formula  space group  functional  formation energy [eV per atom]
cubic IrNbPb  #216  GGA-PBEsol  -0.14